According to HSE06 ΔSCF on r2SCAN+rVV10 geometries, a C atom (in C4F5; bonded to 2 F and C, and to C of the surface) of reacted hexafluorobutadiene (split into C5H3F5 (with CH3 from the slab, with no bond to the surface) and F (on Si)) on amorphous SiO2 with 4.1 Si-CH3 per nm² (coverage 0.69 per nm²) (remark: not checked against measurements; one small patch, and a learned potential made the glass; other products may be lower) has a C 1s CLS vs. the C site with 2 F and one C as bonded neighbors in gas-phase C4F6 of -0.35 eV.